When TiNiGeSi [Pmn21] is calculated with MACE-MPA-0 (machine-learned potential), the isotropic shear modulus μ (Hill approximation) is 49.09 GPa, the VRH-averaged elastic modulus E is 132.9 GPa, the Poisson's ratio from the Hill-averaged bulk and shear moduli is 0.353, the longitudinal sound velocity vl (polycrystalline) is 5.860 km/s, the aggregate shear-wave velocity VS is 2.791 km/s and the ΘD (elastic) is 391.0 K.